{"compound": "P6422 TaSi2 (10-10) contact on F-43m CuBr (110)", "method": "r2SCAN+rVV10 with HSE06 band edges", "remark": "this method failed a lab check: a barrier's change between two metals on one substrate", "electron barrier [eV]": 1.13, "hole barrier [eV]": 1.06}
{"compound": "P-62m CaAgP (0001)/P63mc InN (0001)A", "method": "r2SCAN+rVV10 with HSE06 band edges", "valence offset (film less substrate) [eV]": 1.38, "conduction offset (film less substrate) [eV]": 0.83}